At the r2SCAN level, Hf2MnRh intermetallic in P4/mmm shows an average interband ε₂ between 800 and 2500 nm of 24.

According to r2SCAN, yttrium silver germanide (YAgGe2) in P21/m has an average interband ε₂ between 800 and 2500 nm of 35.

According to r2SCAN, barium platinum zinc germanide (BaPtZn2Ge) in I4mm has an average interband ε₂ between 800 and 2500 nm of 25.

According to r2SCAN, LaRuAl3 intermetallic in P63/mmc has an average interband ε₂ between 800 and 2500 nm of 29.

At the r2SCAN level, ScInAl2 intermetallic in P4/mmm shows an average interband ε₂ between 800 and 2500 nm of 15.

At the r2SCAN level, Mg3Pt4Al intermetallic in P4/mmm shows an average interband ε₂ between 800 and 2500 nm of 37.

According to r2SCAN, Hf2CrIn in P4/mmm has an average interband ε₂ between 800 and 2500 nm of 20.

At the r2SCAN level, Sc2ZrCo intermetallic in Cmcm shows an average interband ε₂ between 800 and 2500 nm of 37.

According to r2SCAN, Pd8InSn2 intermetallic in C2/m has an average interband ε₂ between 800 and 2500 nm of 27.

At the r2SCAN level, Fe5Rh4Ir intermetallic in P4/mmm shows an average interband ε₂ between 800 and 2500 nm of 20.

At the r2SCAN level, lanthanum iridium antimonide (LaIrSb) in P-62m shows an average interband ε₂ between 800 and 2500 nm of 17.

According to r2SCAN, VCoNi intermetallic in Cmcm has an average interband ε₂ between 800 and 2500 nm of 48.

According to r²SCAN+rVV10, Y4GeSb2As in P2/m has an average interband ε₂ between 800 and 2500 nm of 18.

At the r2SCAN level, HfRh4Zn2Ge in P4/mmm shows an average interband ε₂ between 800 and 2500 nm of 29.

At the r2SCAN level, Sc4Ru2CuAl intermetallic in R-3m shows an average interband ε₂ between 800 and 2500 nm of 30.

According to r2SCAN, titanium niobium tin carbide (Ti3NbSn2C2) in P3m1 has an average interband ε₂ between 800 and 2500 nm of 30.

According to r2SCAN, Sc2Pt9Sb in P4/mmm has an average interband ε₂ between 800 and 2500 nm of 35.

At the r2SCAN level, Rh6Zn5In intermetallic in Immm shows an average interband ε₂ between 800 and 2500 nm of 14.

At the r2SCAN level, Hf4GeAs in P4/mcc shows an average interband ε₂ between 800 and 2500 nm of 25.

At the r²SCAN+rVV10 level, BaGe2Te4 in I4/m shows an average interband ε₂ between 800 and 2500 nm of 6.8.

At the r2SCAN level, Y5BSe4 in I4/m shows an average interband ε₂ between 800 and 2500 nm of 4.1.

According to r2SCAN, NbNiRuRh intermetallic in Pmmm has an average interband ε₂ between 800 and 2500 nm of 44.

According to r2SCAN, holmium ruthenium germanide (Ho2Ru3Ge5) in Ibam has an average interband ε₂ between 800 and 2500 nm of 25.

At the r2SCAN level, Hf3Ru4Zn in P4/mmm shows an average interband ε₂ between 800 and 2500 nm of 15.

At the r2SCAN level, palladium zinc antimonide (Pd15Zn4Sb) in P4/mmm shows an average interband ε₂ between 800 and 2500 nm of 51.

At the r2SCAN level, Y2Cu6Zn intermetallic in P-3m1 shows an average interband ε₂ between 800 and 2500 nm of 50.

At the r2SCAN level, SrLaPtAu intermetallic in Amm2 shows an average interband ε₂ between 800 and 2500 nm of 24.

At the r2SCAN level, Sc3Ru2Si3 in Cmcm shows an average interband ε₂ between 800 and 2500 nm of 29.

At the r2SCAN level, yttrium scandium gold carbide (Y2ScAuC) in P4/mmm shows an average interband ε₂ between 800 and 2500 nm of 18.

According to r2SCAN, lanthanum silver silicide (La4Ag3Si) in P4/mmm has an average interband ε₂ between 800 and 2500 nm of 35.

At the r2SCAN level, Ta2WBe2 intermetallic in P4/mbm shows an average interband ε₂ between 800 and 2500 nm of 34.

At the r2SCAN level, Ba3Pt2Sn3 intermetallic in Cmcm shows an average interband ε₂ between 800 and 2500 nm of 23.